Simulation summary

Calculations on trigonal Cd2ZnSe3 (P3m1) (-1% uniaxial strain along [0001]) with r2SCAN meta-GGA yield an E(ε) − E(0) of 0.604 meV per atom and a stress along the uniaxial loading direction (positive for tension) of -0.721 GPa.
With DFT (PBEsol), we obtain for monoclinic Cd4Mg2TeSSe4 (C2/m) (-1.5% biaxial strain in the (001) plane) an E(ε) − E(0) of 3.672 meV per atom and an average in-plane stress (tensile positive) of -1.812 GPa.
Calculations on rhombohedral NbRb3SeTe3 (R3m) (-2.4% biaxial strain in the (0001) plane) with r2SCAN meta-GGA yield an E(ε) − E(0) of 3.222 meV per atom and an average in-plane stress (tensile positive) of -0.500 GPa.
Calculations on tetragonal ZnRhV (P4/nmm) (-3% biaxial strain in the (001) plane, other dimensions held) with r2SCAN meta-GGA yield an E(ε) − E(0) of 36.81 meV per atom and an average in-plane stress (tensile positive) of -15.77 GPa.
With SevenNet-0 (machine-learned potential), we obtain for triclinic GaPOS3 (P1) (+2.4% uniaxial strain along [001]) an E(ε) − E(0) of 1.035 meV per atom and a stress along the uniaxial loading direction (positive for tension) of 0.636 GPa.
With r2SCAN meta-GGA, we obtain for ScAuO2 (R-3m) (+1% biaxial strain in the (0001) plane) an E(ε) − E(0) of 1.600 meV per atom and an average in-plane stress (tensile positive) of 2.138 GPa.
Calculations on hexagonal BiSeBr (P63mc) (+2.25% biaxial strain in the (0001) plane) with DFT-LDA yield an E(ε) − E(0) of 5.607 meV per atom and an average in-plane stress (tensile positive) of 1.348 GPa.
With BEEF-vdW, we obtain for tetragonal PbCs2Cl2At2 (I4/mmm) (+2% uniaxial strain along [110], other dimensions held) an E(ε) − E(0) of 1.363 meV per atom and a stress along the uniaxial loading direction (positive for tension) of 0.484 GPa.
With r2SCAN meta-GGA, we obtain for monoclinic Zn2HgCdS4 (Cm) (+1.5% uniaxial strain along [010], other dimensions held) an E(ε) − E(0) of 1.514 meV per atom and a stress along the uniaxial loading direction (positive for tension) of 1.425 GPa.
Calculations on Mg2Zn2SSe3 (P3m1) (+1% uniaxial strain along [11-20]) with r2SCAN+D3(BJ)-ATM yield an E(ε) − E(0) of 0.447 meV per atom and a stress along the uniaxial loading direction (positive for tension) of 0.609 GPa.
Calculations on monoclinic BiSrBS4 (C2/m) (-1.2% biaxial strain in the (100) plane) with DFT (PBEsol) yield an E(ε) − E(0) of 1.934 meV per atom and an average in-plane stress (tensile positive) of -1.206 GPa.
Calculations on monoclinic InSe (C2/m) (+1.5% biaxial strain in the (100) plane, other dimensions held) with rVV10 (remark: doubtful: it relaxed to a cell whose proportions differ from the given one's by over 8%) yield an E(ε) − E(0) of 2.726 meV per atom and an average in-plane stress (tensile positive) of 1.000 GPa.
Calculations on trigonal AlGa2P2As (P3m1) (+3.6% biaxial strain in the (0001) plane) with GFN1-xTB (tight binding) yield an E(ε) − E(0) of 23.61 meV per atom and an average in-plane stress (tensile positive) of 4.462 GPa.
With r2SCAN meta-GGA, we obtain for chalcopyrite ZnGeSb2 (-1.5% biaxial strain in the (001) plane) an E(ε) − E(0) of 3.558 meV per atom and an average in-plane stress (tensile positive) of -1.361 GPa.
Calculations on rock-salt ZrN (Fm-3m) (-2.4% biaxial strain in the (111) plane, other dimensions held) with MACE-MPA-0 (machine-learned potential) yield an E(ε) − E(0) of 26.95 meV per atom and an average in-plane stress (tensile positive) of -15.74 GPa.
Calculations on beta-Si3N4 (+3.38% shear strain between [0001] and [11-20]) with r2SCAN+D4 yield an E(ε) − E(0) of 4.035 meV per atom and a τ_shear of 3.688 GPa.